Mo–O bond cleavage in MoO2(OH)-OMoO2OH (a cluster model of MoO3) by H2PO4⁻ in aqueous solution, 3 additional explicit waters, etchant concentration 1 mol/L, via initial coordination of the entering group to the metal by PBE0-D3(BJ)/SMD//B3LYP-D4 (remark: this method missed its lab check; includes the metal's uptake of water; the metal may hold too few waters; forms with a further bridge, which can be much lower, were left out) -> Gibbs energy change at 25 °C from the separated reactants to the first intermediate (bond uncleaved, metal bearing a new group other than water) -50.4 kJ/mol, relative free energy of the second transition structure (H transfer) at 25 °C, with the sum of the isolated reactants set to zero -9.3 kJ/mol, ΔG(IM2) relative to isolated reactants (bond unbroken, new metal-bound group other than H₂O, T = 25 °C) -28.7 kJ/mol, G_rel of the 3rd TS (Mo-O bond-breaking step, T = 25 °C, zero at isolated reactants) -9.0 kJ/mol
Al–O scission reaction between NH3 and a water-solvated aluminum silicate cluster (Al(OH)2(H2O)-OSi(OH)3), 3 additional explicit waters, etchant concentration 1 mol/L, via initial coordination of the entering group to the metal by ωB97M-V/SMD//B3LYP-D4 (remark: this method missed its lab check; includes the metal's uptake of water; the metal may hold too few waters; forms with a further bridge, which can be much lower, were left out) -> Gibbs energy change at 25 °C from the separated reactants to the first intermediate (bond uncleaved, metal bearing a new group other than water) -19.5 kJ/mol
breaking of the Al–O bond in the Al2O3 model compound Al(OH)2(H2O)-OAl(OH)2(H2O) by the HO2⁻ ion (its O–O bond remaining unbroken) under aqueous conditions, 3 additional explicit waters, etchant concentration 1 mol/L, via initial coordination of the entering group to the metal by ωB97M-V/C-PCM//B3LYP-D4 (remark: this method missed its lab check; includes the metal's uptake of water; the metal may hold too few waters; forms with a further bridge, which can be much lower, were left out) -> Gibbs energy change at 25 °C from the separated reactants to the first intermediate (bond uncleaved, metal bearing a new group other than water) -49.2 kJ/mol
aqueous cleavage of the Si-O bond of Si(OSi(OH)3)2F-OSi(OH)3 (a cluster model of SiO2) by OH⁻, extra explicit waters: 3, etchant: 1 M, mechanism: associative by LC-ωPBE-D3(BJ)/SMD//B3LYP-D4 (remark: this method missed its lab check) -> G(first intermediate, adduct) − G(separated reactants) at 25 °C 9.4 kJ/mol, G_rel of intermediate 2 (adduct, 25 °C, reference: reactants at infinite separation) -34.5 kJ/mol, G_rel of the 3rd TS (Si-O bond-breaking step, T = 25 °C, zero at isolated reactants) -7.5 kJ/mol
cleavage of B-O in B(OH)2-OSi(OH)3 (cluster model for borosilicate glass) by HF2⁻/NH4⁺ in aqueous media, associative reaction path, 1 M etchant as a preformed complex, 3 added explicit waters by r2SCAN-D4/SMD//B3LYP-D4 (remark: this method missed its lab check) -> G(first intermediate, adduct) − G(separated reactants) at 25 °C 4.3 kJ/mol